Simulation summary

According to r²SCAN, an O atom (bonded to 3 In and 2 Zn at 2.07 to 2.57 Å) in In-Zn-O in the amorphous phase (In:Zn at. ratio 1:3) (quenched sample no. 1, free of defects) (remark: such values missed their lab check; a learned potential made the glass; the sign means little, as η is near 1) has a quadrupole coupling C_Q of ¹⁷O of 1.81 MHz and a field-gradient asymmetry η of 0.97.
According to HSE06 on r2SCAN geometries, an O atom (bonded to 1 In and 3 Zn at 1.93 to 2.21 Å) in amorphous oxide with a metal composition of In:Ga:Zn = 5:1:6 (quenched sample no. 4, free of defects) (remark: such values missed their lab check; a learned potential made the glass) has a quadrupole coupling C_Q of ¹⁷O of 3.64 MHz.
According to LAK on r2SCAN geometries, an O atom (bonded to 2 In and 1 Ga; 3.13 Å from the defect) at an O vacancy holding two H (charge +2; as one H on metal and a hydroxyl; the missing O was bonded to 2 In and 2 Zn; nearest metals In at 1.9 Å, In at 2.1 Å, Zn at 2.4 Å, Zn at 3.1 Å and Ga at 3.6 Å) in amorphous InGaZnO4 of low density (5.53 g/cm³) (remark: such values missed their lab check; a learned potential made the glass) has a quadrupole coupling C_Q of ¹⁷O of 4.99 MHz.
According to r²SCAN, an O atom (bonded to 1 In and 2 Ga at 1.85 to 2.03 Å) in amorphous oxide with a metal composition of In:Ga:Zn = 1:4:1 (quenched sample no. 1, free of defects) (remark: such values missed their lab check; a learned potential made the glass) has a quadrupole coupling C_Q of ¹⁷O of 5.33 MHz and a field-gradient asymmetry η of 0.54.
At the r2SCAN with semicore states level, an O atom (bonded to 3 In and 1 Ga at 2.06 to 2.38 Å) in amorphous In-Ga-Zn oxide (In:Ga:Zn = 4:1:1) (defect-free, quenched sample 1) (remark: such values missed their lab check; a learned potential made the glass) shows a quadrupole coupling C_Q of ¹⁷O of 1.90 MHz.
At the r2SCAN with semicore states level, an O atom (bonded to 2 In and 2 Zn at 2.02 to 2.26 Å) in amorphous oxide with a metal composition of In:Ga:Zn = 4:2:3 (quenched sample no. 3, free of defects) (remark: such values missed their lab check; a learned potential made the glass) shows a quadrupole coupling C_Q of ¹⁷O of -1.41 MHz.
At the r²SCAN level, an O atom (bonded to 2 In and 1 Ga; 3.10 Å from the defect) at an O vacancy (charge 0; the missing O was bonded to 2 In, 1 Ga and 1 Zn; nearest metals In at 1.9 Å, In at 2.2 Å, Ga at 2.4 Å, Zn at 3.0 Å and Zn at 3.4 Å) in amorphous oxide with a metal composition of In:Ga:Zn = 2:1:3 (remark: such values missed their lab check; a learned potential made the glass; includes a lasting rearrangement of the glass) shows a quadrupole coupling C_Q of ¹⁷O of 4.82 MHz and a field-gradient asymmetry η of 0.04.
At the r²SCAN level, an O atom (bonded to 3 In and 1 Zn; 2.94 Å from the defect) at an O vacancy holding two H (charge +2; as one H on metal and a hydroxyl; the missing O was bonded to 2 In and 2 Zn; nearest metals Zn at 1.9 Å, In at 2.0 Å, In at 2.3 Å, Zn at 3.0 Å and Zn at 3.5 Å) in amorphous In-Zn oxide (In:Zn = 1:2) (remark: such values missed their lab check; a learned potential made the glass) shows a quadrupole coupling C_Q of ¹⁷O of 2.21 MHz and a field-gradient asymmetry η of 0.87.
At the HSE06 on r2SCAN geometries level, an O atom (bonded to 4 In at 2.13 to 2.27 Å) in In-Ga-O in the amorphous phase (In:Ga at. ratio 3:1) (quenched sample no. 4, free of defects) (remark: such values missed their lab check; a learned potential made the glass) shows a quadrupole coupling C_Q of ¹⁷O of -0.93 MHz.
At the r²SCAN level, an O atom (bonded to 1 Ga and 3 Zn; 3.30 Å from the defect) at interstitial H (charge +1; as a hydroxyl; nearest metals Zn at 2.4 Å, Ga at 2.5 Å, Zn at 2.6 Å, Zn at 2.8 Å and Zn at 2.9 Å) in amorphous oxide with a metal composition of In:Ga:Zn = 1:3:6 (remark: such values missed their lab check; a learned potential made the glass) shows a quadrupole coupling C_Q of ¹⁷O of 2.61 MHz and a field-gradient asymmetry η of 0.80.
According to r²SCAN, an O atom (bonded to 2 In and 2 Ga; 2.89 Å from the defect) at an O vacancy holding one H (charge -1; as H on metal; the missing O was bonded to 1 In, 1 Ga and 2 Zn; nearest metals Zn at 1.4 Å, Ga at 1.6 Å, Zn at 2.3 Å, In at 2.4 Å and Ga at 3.4 Å) in amorphous oxide with a metal composition of In:Ga:Zn = 1:3:2 (remark: such values missed their lab check; a learned potential made the glass; it may ionize in a larger cell; metals trap two of the electrons, and in HSE06 such forms are almost never as stable as charge +1) has a quadrupole coupling C_Q of ¹⁷O of 1.66 MHz and a field-gradient asymmetry η of 0.33.
At the r2SCAN with semicore states level, an O atom (bonded to 4 In at 2.07 to 2.36 Å) in amorphous In2O3 (quenched sample no. 2, free of defects) (remark: such values missed their lab check; a learned potential made the glass) shows a quadrupole coupling C_Q of ¹⁷O of 2.85 MHz.
According to r²SCAN, an O atom (bonded to 3 In and 1 Zn at 1.99 to 2.23 Å) in amorphous In-Zn oxide (In:Zn = 5:1) (defect-free, quenched sample 2) (remark: such values missed their lab check; a learned potential made the glass) has a quadrupole coupling C_Q of ¹⁷O of 2.45 MHz and a field-gradient asymmetry η of 0.40.
According to LAK on r2SCAN geometries, an O atom (bonded to 3 Ga; 2.85 Å from the defect) at an O vacancy (charge +2; the missing O was bonded to 3 Ga; nearest metals Ga at 2.0 Å, Ga at 2.1 Å, Ga at 2.5 Å, In at 3.0 Å and Ga at 3.3 Å) in In-Ga-O in the amorphous phase (In:Ga at. ratio 1:5) (remark: such values missed their lab check; a learned potential made the glass) has a quadrupole coupling C_Q of ¹⁷O of 5.40 MHz.
At the r²SCAN level, an O atom (bonded to 3 In and 1 Zn; 3.75 Å from the defect) at an O vacancy (charge 0; the missing O was bonded to 3 In and 1 Ga; nearest metals In at 2.1 Å, In at 2.1 Å, Ga at 2.2 Å, In at 2.4 Å and In at 2.6 Å) in amorphous In-Ga-Zn oxide (In:Ga:Zn = 3:1:1) (remark: such values missed their lab check; a learned potential made the glass; it may ionize in a larger cell) shows a quadrupole coupling C_Q of ¹⁷O of 2.30 MHz and a field-gradient asymmetry η of 0.73.
According to r²SCAN, an O atom (bonded to 3 Ga; 3.60 Å from the defect) at an O vacancy holding two H (charge +2; as one H on metal and a hydroxyl; the missing O was bonded to 3 Ga; nearest metals Ga at 1.8 Å, Ga at 1.8 Å, Ga at 2.6 Å, Ga at 3.1 Å and Ga at 3.5 Å) in amorphous Ga2O3 (remark: such values missed their lab check; a learned potential made the glass) has a quadrupole coupling C_Q of ¹⁷O of 6.01 MHz and a field-gradient asymmetry η of 0.24.
According to LAK on r2SCAN geometries, an O atom (bonded to 1 In, 1 Ga and 1 Zn; 2.74 Å from the defect) (the lower in coupling of 2 such) at an O vacancy (charge +2; the missing O was bonded to 1 In and 2 Ga; nearest metals In at 2.0 Å, Ga at 2.6 Å, Ga at 2.7 Å, Zn at 3.1 Å and Zn at 3.3 Å) in amorphous In-Ga-Zn oxide (In:Ga:Zn = 2:1:1) (remark: such values missed their lab check; a learned potential made the glass) has a quadrupole coupling C_Q of ¹⁷O of 4.18 MHz.
At the r²SCAN level, an O atom (bonded to 1 In and 2 Ga; 3.17 Å from the defect) at interstitial H (charge +1; as a hydroxyl; nearest metals In at 2.5 Å, Zn at 2.5 Å, In at 2.7 Å, In at 2.7 Å and Zn at 2.7 Å) in amorphous oxide with a metal composition of In:Ga:Zn = 1:1:2 (remark: such values missed their lab check; a learned potential made the glass) shows a quadrupole coupling C_Q of ¹⁷O of 5.53 MHz and a field-gradient asymmetry η of 0.53.
According to r²SCAN, an O atom (bonded to 1 In, 1 Ga and 1 Zn; 2.72 Å from the defect) at interstitial H (charge -1; as a hydroxyl; nearest metals Ga at 2.3 Å, In at 2.4 Å, In at 2.4 Å, Zn at 2.5 Å and Ga at 2.5 Å) in amorphous oxide with a metal composition of In:Ga:Zn = 2:2:1 (remark: such values missed their lab check; a learned potential made the glass; it may ionize in a larger cell; metals trap two of the electrons, and in HSE06 such forms are almost never as stable as charge +1; the sign means little, as η is near 1) has a quadrupole coupling C_Q of ¹⁷O of 3.10 MHz and a field-gradient asymmetry η of 0.95.
At the HSE06 on r2SCAN geometries level, an O atom (bonded to 4 In; 3.53 Å from the defect) at interstitial H (charge +1; as a hydroxyl; nearest metals In at 2.7 Å, In at 2.7 Å, In at 2.8 Å, In at 2.8 Å and In at 2.9 Å) in amorphous oxide with a metal composition of In:Ga:Zn = 10:1:1 (remark: such values missed their lab check; a learned potential made the glass) shows a quadrupole coupling C_Q of ¹⁷O of 2.17 MHz.
At the HSE06 on r2SCAN geometries level, an O atom (bonded to 3 Ga; 3.71 Å from the defect) at an O vacancy (charge +2; the missing O was bonded to 4 In; nearest metals In at 2.4 Å, In at 2.6 Å, In at 2.6 Å, In at 2.7 Å and Ga at 3.8 Å) in amorphous oxide with a metal composition of In:Ga:Zn = 3:2:1 (remark: such values missed their lab check; a learned potential made the glass) shows a quadrupole coupling C_Q of ¹⁷O of 5.78 MHz.
At the r²SCAN level, an O atom (bonded to 1 In, 1 Ga and 2 Zn; 2.90 Å from the defect) at interstitial H (charge +1; as a hydroxyl; nearest metals Zn at 2.3 Å, Ga at 2.5 Å, Zn at 2.5 Å, In at 2.6 Å and Zn at 2.9 Å) in amorphous In-Ga-Zn oxide (In:Ga:Zn = 1:1:4) (remark: such values missed their lab check; a learned potential made the glass; includes a lasting rearrangement of the glass) shows a quadrupole coupling C_Q of ¹⁷O of -3.23 MHz and a field-gradient asymmetry η of 0.17.
At the HSE06 on r2SCAN geometries level, an O atom (bonded to 4 Zn; 3.60 Å from the defect) at interstitial H (charge -1; as H on metal; nearest metals Zn at 1.6 Å, Zn at 1.7 Å, Zn at 3.2 Å, Zn at 3.2 Å and Zn at 3.2 Å) in Ga-Zn-O in the amorphous phase (Ga:Zn at. ratio 1:5) (remark: such values missed their lab check; a learned potential made the glass; usually not the lowest form at this charge) shows a quadrupole coupling C_Q of ¹⁷O of 1.74 MHz.
At the HSE06 on r2SCAN geometries level, an O atom (bonded to 3 In; 1.85 Å from the defect) at interstitial H (charge +1; as a hydroxyl; nearest metals In at 2.6 Å, Zn at 2.6 Å, In at 2.7 Å, In at 3.1 Å and In at 3.2 Å) in amorphous In-Zn oxide (In:Zn = 2:1) (remark: such values missed their lab check; a learned potential made the glass; includes a lasting rearrangement of the glass) shows a quadrupole coupling C_Q of ¹⁷O of 4.29 MHz.